Q: What does optB88-vdW//rev-vdW-DF2 give for CH3CH2I(ads) → CH3CHI(ads) + H(ads) on acetylacetonate-covered Rh(111) (1.9 ligands/nm²) (1.57 nm² cell, acac: acetylacetonate) (remark: the same calculation in rev-vdW-DF2 missed its lab check on clean surfaces' barriers; the clean surface's cell may differ in width; the clean surface's value is doubtful)?
A: The transition-state destabilization relative to the clean surface, both energies referenced to the gas (positive = less stable) is 0.60 eV.

Task: estimate the r²SCAN+rVV10 result for a surface O atom (bonded to 2 Hf, and to Zr of the adsorbate; 0.6 Å below the adsorbate-free surface's top heavy atom) beside the adsorbed product of the step O-H* + O-Zr(OH)3* → (O)2Zr(OH)2* + H2O (earlier: ZrCl4 binds at O-H and loses Cl as HCl, then H2O replaces the grafted group's Cl with OH, releasing HCl (three times)) on hydroxylated monoclinic HfO2(-111) surface (2.3 terminal OH/nm², 2.3 bridging OH/nm²) (coverage 0.76 per nm²) (remark: the product may have lower forms).
Answer: shortest O–Hf bond 2.07 Å, largest bonded O–Hf distance 2.25 Å and bond length between surface O and adsorbate Zr 1.95 Å

Task: estimate the r2SCAN result for interstitial H near the interface of ZrO2/SiO2 on Si(001) (1.3 Å into the amorphous SiO2 from interface 1, the upper (001) face of Si against SiO2, bonded to 1 O at charge +1, bonded to 1 Si at charge -1, Fermi level at the VBM of Si, against H2 molecules) (remark: one site in one model; not checked against measurements).
Answer: ΔEf, charge state +1 0.87 eV

Q: What does HSE06 + one-dimensional multiphonon theory give for C on O's site in monoclinic ZrO2 (space group P21/c) (on the O site with 4 Zr neighbours at a mean 2.21 Å, net spin 1 μB at charge -1 and 0 μB at charge -2) (remark: one charge is never the lowest (negative U); the host also self-traps holes; from an extrapolated curve; other routes probably dominate; such values missed their lab check badly, and real capture can be far faster)?
A: The direct nonradiative multiphonon hole capture cross section at T = 300 K, initial charge state -2 is 1.8e-24 cm², the direct nonradiative multiphonon hole capture cross section at T = 450 K, initial charge state -2 is 1.5e-23 cm², the Cp (300 K, direct multiphonon capture, defect charge q = -2 before capture) is 1.1e-17 cm³/s and the activation energy of the hole capture cross section near 300 K for charge state -2 is 0.10 eV.